Computed values

Compound, Case, Method, Remark, Result
interstitial O near the interface of amorphous Al2O3 on amorphous InGaZn4O7, "5.7 Å into the amorphous InGaZn4O7 from interface 1, bonded to 1 Ga + 2 Zn at charge +1, bonded to 3 Ga at charge -2, Fermi level at the VBM of amorphous InGaZn4O7, against O2 molecules", HISS, one site in one model; includes a wider rearrangement of the stack; the defect moves or rebonds away from this site; not converged with the cell's size; its depth differs with its charge; not checked against measurements, "formation energy, charge state -2 5.04 eV"
Cl on O's site in amorphous In-Ga-Zn oxide (In:Ga:Zn = 1:1:2), "at an O site originally bonded to Zn at 1.98 Å, In at 2.11 Å, Zn at 2.13 Å, In at 2.21 Å, Fermi level at the conduction band minimum, against ½Cl2 and ½O2", HISS, a learned potential made the glass; not checked against measurements; one site in one model; includes a lasting rearrangement of the glass, formation energy of the defect in the +1 charge state 2.31 eV
AlFI(ads) on NiAl(100) with Al termination, -, r2SCAN+rVV10//rev-vdW-DF2, "the same calculation in rev-vdW-DF2 missed its lab check; some starts fell apart, so it may be short-lived", formation energy w.r.t. Al(s) + HF(g) + HI(g) + H2(g) -4.08 eV
H adatom on the Ru(0001) surface with an initial H areal density of 11.8 nm⁻², A = 1.02 nm², optB88-vdW//rev-vdW-DF2, the same calculation in rev-vdW-DF2 missed its lab check on clean surfaces, "formation energy referenced to gas-phase H2 -0.46 eV; change in adsorbate binding energy from the clean surface (positive = weakened, negative = strengthened) 0.10 eV"
SiH3 adsorbed on Mo(110) with an I precoverage of 6.2 nm⁻², A = 1.12 nm², optB88-vdW//rev-vdW-DF2, the same calculation in rev-vdW-DF2 missed its lab check on clean surfaces; an adsorbed state may be short-lived, "formation energy with SiH4(g) and H2(g) as reference states -0.70 eV; change in adsorbate binding energy from the clean surface (positive = weakened, negative = strengthened) 1.25 eV"
CF2C(O)O adsorbed on Ir(111) with an F precoverage of 7.8 nm⁻², A = 1.03 nm², optB88-vdW//rev-vdW-DF2, the same calculation in rev-vdW-DF2 missed its lab check on clean surfaces, "formation energy referenced to gas-phase H2O, CH4, HF and H2 3.97 eV; change in adsorbate binding energy from the clean surface (positive = weakened, negative = strengthened) 0.13 eV"
Ta adatom on Al-terminated Al3Ta(110) at an Al precoverage of 6.5 nm⁻², A = 1.4 nm², r2SCAN+rVV10//rev-vdW-DF2, the same calculation in rev-vdW-DF2 missed its lab check on clean surfaces; an adsorbed state may be short-lived, "formation energy relative to Ta(s) 1.69 eV; change in adsorbate binding energy from the clean surface (positive = weakened, negative = strengthened) -0.72 eV"
Mo(N(CH3)2)3 adsorbed on Si-terminated tetragonal MoSi2(112) precovered with 1.2 N(CH3)2 per nm², A = 1.65 nm², RPBE//rev-vdW-DF2, the same calculation in rev-vdW-DF2 missed its lab check on clean surfaces, "formation energy w.r.t. Mo(s) + CH4(g) + NH3(g) + H2(g) 6.45 eV; change in adsorbate binding energy from the clean surface (positive = weakened, negative = strengthened) 0.10 eV"
ZrCl2 on the Al-terminated (110) surface of D0₂₃ ZrAl3, -, r2SCAN+rVV10//rev-vdW-DF2, the same calculation in rev-vdW-DF2 missed its lab check, "energy of formation from Zr(s), HCl(g) and H2(g) -4.27 eV"
interstitial O near the interface of monoclinic HfO2(001) on amorphous SiO2, "0.1 Å into the amorphous SiO2 from interface 2, bonded to 2 Si at charge 0, bonded to 2 Si at charge -2, Fermi level at the VBM of monoclinic HfO2, against O2 molecules", HSE06, one site in one model; includes a wider rearrangement of the stack; the defect moves or rebonds away from this site; its depth differs with its charge; not checked against measurements, "formation energy, charge state -2 4.14 eV"
Al(CH3)2 on Al-terminated RuAl(100) with a preadsorbed CH3 density of 6.5 × 10¹⁴ cm⁻², A = 1.07 nm², RPBE//rev-vdW-DF2, "the same calculation in rev-vdW-DF2 missed its lab check on clean surfaces; the layer rearranges into a higher form than its reference, and a lower one may exist; an adsorbed state may be short-lived", "energy of formation from Al(s), CH4(g) and H2(g) 2.88 eV; change in adsorbate binding energy from the clean surface (positive = weakened, negative = strengthened) 1.42 eV"
a Si vacancy near the interface of Al2O3 on Si(001), "4.6 Å into the Si from interface 1, the upper (001) face of Si against Al2O3, at a site bonded to 4 Si, Fermi level at the VBM of Si, against Si", HISS, one site in one model; the defect moves or rebonds away from this site; a nearby site is lower; a lower state of another sort isn't counted; not checked against measurements, "formation energy, charge state -2 5.84 eV"
Cl on O's site in amorphous Ga-Zn oxide (Ga:Zn = 2:1), "at an O site originally bonded to Ga at 1.82 Å, Ga at 1.84 Å, Zn at 1.95 Å, Fermi level at the conduction band minimum, against ½Cl2 and ½O2", HSE06 (relaxed in HSE06), a learned potential made the glass; not checked against measurements; one site in one model, formation energy of the defect in the +1 charge state 2.68 eV
an O vacancy near the interface of orthorhombic Hf0.5Zr0.5O2(100) on amorphous Al2O3, "2.8 Å into the orthorhombic Hf0.5Zr0.5O2 from interface 2, at a site bonded to 2 Hf + 2 Zr, Fermi level at the VBM of orthorhombic Hf0.5Zr0.5O2, against O2 molecules", HSE06, one site in one model; not checked against measurements, "formation energy, charge state +2 -1.69 eV; formation energy, charge state +1 2.13 eV; formation energy, charge state 0 6.04 eV; formation energy, charge state -1 11.20 eV; formation energy, charge state -2 16.66 eV"
interstitial H near the interface of Al2SiO5 on GaN(0001), "0.3 Å into the GaN from interface 2, the N face, (000-1), of GaN against Al2SiO5, bonded to 1 N at charge +1, bonded to 1 Si at charge -1, Fermi level at the VBM of GaN, against H2 molecules", HSE06, one site in one model; not checked against measurements, "formation energy, charge state +1 -2.05 eV; formation energy, charge state -1 4.13 eV"
H adatom on Si-terminated NiSi2(111) at an Si precoverage of 2.6 nm⁻², A = 1.15 nm², rev-vdW-DF2, this method missed its lab check on clean surfaces, "formation energy referenced to gas-phase H2 -0.38 eV; change in adsorbate binding energy from the clean surface (positive = weakened, negative = strengthened) -0.10 eV"
Al(acac) adsorbed on Rh(100), acac: acetylacetonate, RPBE//rev-vdW-DF2, the same calculation in rev-vdW-DF2 missed its lab check, formation energy w.r.t. Al(s) + CH4(g) + H2O(g) + H2(g) 4.25 eV
O interstitial near the Ge(001) interface with Al2O3, "1.5 Å into the Ge from interface 2, the lower (001) face of Ge against Al2O3, bonded to 2 Ge at charge 0, bonded to 1 Al + 2 Ge at charge -2, Fermi level at the VBM of Ge, against O2 molecules", HSE06, one site in one model; not checked against measurements, "formation energy, charge state -2 -0.49 eV"
O interstitial in the interfacial region of Al2O3 on Ga-terminated (001) GaAs, "8.1 Å into the GaAs from interface 2, the lower cation-terminated (001) face of GaAs against Al2O3, bonded to 1 As + 1 Ga at charge 0, bonded to 4 Ga at charge -2, Fermi level at the VBM of GaAs, against O2 molecules", HSE06, one site in one model; not checked against measurements, "formation energy, charge state 0 -0.79 eV; formation energy, charge state -1 1.43 eV; formation energy, charge state -2 1.64 eV"
H interstitial near the interface of fully strained In0.5Ga0.5P on GaAs(001), "5.3 Å into the In0.5Ga0.5P from interface 1, bonded to 1 P at charge +1, bonded to 1 Ga at charge -1, Fermi level at the VBM of GaAs, against H2 molecules", HISS, one site in one model; its depth differs with its charge; not checked against measurements, "formation energy, charge state +1 0.48 eV; formation energy, charge state -1 2.65 eV"
atomic O adsorbed on Al/Rh-terminated RhAl(110) precovered with 5.9 O per nm², 1.01 nm² cell, rev-vdW-DF2, this method missed its lab check on clean surfaces, "formation energy with H2O(g) and H2(g) as reference states -0.52 eV; change in adsorbate binding energy from the clean surface (positive = weakened, negative = strengthened) 0.04 eV"
"oxygen vacancy in amorphous mixed In–Hf oxide, metal ratio In:Hf = 5:1", "5-site average, 3 In around the O site, Fermi level at the CBM, chemical potential from ½O2", HSE06, "a learned potential made the glass; not checked against measurements; some of its traps are shallow in r2SCAN, and may ionise in a larger cell", formation energy of the defect in the 0 charge state 3.07 eV
Si-site vacancy close to the SiO2/Si0.25Ge0.75(001) interface with relaxed Si0.25Ge0.75, "depth 2.4 Å in Si0.25Ge0.75 from interface 1, site bonded to 2 Ge and 2 Si, E_F at VBM of Si0.25Ge0.75, relative to Si", HISS, one site in one model; includes a wider rearrangement of the stack; not converged with the cell's size; not checked against measurements, "formation energy, charge state -2 4.68 eV"
atomic H adsorbed on Al-terminated θ-CuAl2(001) precovered with 8.2 N per nm², A = 1.46 nm², optB88-vdW//rev-vdW-DF2, the same calculation in rev-vdW-DF2 missed its lab check on clean surfaces; the surface itself rearranges; the layer rearranges into a lower form than its reference; the search may have missed a lower arrangement of the layer; may include a further rebuilding of the surface, "formation energy referenced to gas-phase H2 -0.23 eV; change in adsorbate binding energy from the clean surface (positive = weakened, negative = strengthened) -0.09 eV"